When Zr3TeSe2 (space group R32) is calculated with DFT (LDA) (remark: doubtful: it includes the strain energy of another functional's geometry), the energy relative to the composition-weighted average of ZrTe and ZrSe in their P-6m2 forms is 49.21 meV per atom.
We ran rMS-RPBEl on Zr3Te2Se (space group R32) and found that its energy relative to the composition-weighted average of ZrTe and ZrSe in their P-6m2 forms is 40.70 meV per atom.